First-principles data

- baddeleyite-type HfO₂, carbon–zirconium complex (C_{O}–Zr_{Hf}), charge -1, spin 1/2, on the O site with 4 Hf at a mean 2.20 Å, about C1 symmetry, nucleus: O with 4 Hf at 2.13 to 2.28 Å, 2.66 Å from the atom with the most spin: r2SCAN on HSE06 geometries (remark: this charge is never the stable one; in a test radical the isotropic part was over 25% off the all-electron value) ¹⁷O A_iso -9.86 MHz, anisotropic ¹⁷O hyperfine coupling constant b (A∥ = a + 2b) -4.86 MHz
- α-Al₂O₃ (R-3c), aluminum-site osmium, charge +3, spin 1, about C1 symmetry, nucleus: O with 1 Os at 1.94 Å and 3 Al at 1.94 to 2.15 Å, 1.94 Å from the atom with the most spin: PBEsol on HSE06 geometries ¹⁷O A_iso -1.40 MHz, anisotropic ¹⁷O hyperfine coupling constant b (A∥ = a + 2b) -5.27 MHz, CQ(¹⁷O) 3.21 MHz, net unpaired spin inside the atomic Voronoi polyhedron 0.077 electrons
- monoclinic ZrO2 (P21/c), Ir on Zr's site, charge -2, spin 1/2, about C1 symmetry, nucleus: O with 3 Zr at 2.05 to 2.14 Å, 3.11 Å from the atom with the most spin: HSE06 (remark: this charge is never the stable one) ¹⁷O A_iso -2.88 MHz, anisotropic ¹⁷O hyperfine coupling constant b (A∥ = a + 2b) -0.87 MHz, CQ(¹⁷O) -0.71 MHz, asymmetry parameter η 0.78, net unpaired spin inside the atomic Voronoi polyhedron 0.005 electrons, p contribution to the site's PAW-sphere spin magnetisation 0.003 electrons
- tetragonal ZrSiO₄ (I4₁/amd), oxygen-site fluorine, charge 0, spin 1/2, about Cs symmetry, nucleus: O with 1 Si at 1.63 Å and 2 Zr at 2.20 to 2.26 Å, 2.26 Å from the atom with the most spin: PBEsol on HSE06 geometries (remark: this charge is never the stable one) ¹⁷O A_iso 4.70 MHz, anisotropic ¹⁷O hyperfine coupling constant b (A∥ = a + 2b) -0.48 MHz, net unpaired spin inside the atomic Voronoi polyhedron 0.023 electrons
- HfZrO₄ (Pc), hafnium-site platinum, polar orthorhombic phase, Hf and Zr in alternate (001) planes, charge +1, spin 1/2, about C1 symmetry, nucleus: O with 1 Pt at 1.92 Å, 1 Zr at 2.38 Å and 1 Hf at 2.43 Å, with the most spin: DD-PBE0 on HSE06 geometries ¹⁷O A_iso -41.3 MHz, anisotropic ¹⁷O hyperfine coupling constant b (A∥ = a + 2b) -89.1 MHz, CQ(¹⁷O) 9.26 MHz, net unpaired spin inside the atomic Voronoi polyhedron 0.571 electrons
- α-quartz SiO2 (P3221), Mg on Si's site next to interstitial Cu, charge +2, spin 3/2, about C1 symmetry, nucleus: O with 1 Si at 1.63 Å, 1 Cu at 1.85 Å and 1 Mg at 1.92 Å, 3.13 Å from the atom with the most spin: r2SCAN on HSE06 geometries (remark: in a test radical the isotropic part was over 25% off the all-electron value) ¹⁷O A_iso -11.8 MHz, anisotropic ¹⁷O hyperfine coupling constant b (A∥ = a + 2b) -5.62 MHz
- monoclinic Ga₂O₃, aluminum–lithium complex (Al_{Ga}–Li_{Ga}), charge +1, spin 3/2, on the Ga site with 4 O at a mean 1.84 Å and the Ga site with 6 O at a mean 2.00 Å, about C1 symmetry, nucleus: O with 2 Ga at 1.89 to 2.01 Å and 1 Li at 1.93 Å, 3.05 Å from the atom with the most spin: DD-PBE0 on HSE06 geometries (remark: the ground state is unsure) ¹⁷O A_iso -20.7 MHz, anisotropic ¹⁷O hyperfine coupling constant b (A∥ = a + 2b) -42.2 MHz, CQ(¹⁷O) -12.5 MHz, net unpaired spin inside the atomic Voronoi polyhedron 0.829 electrons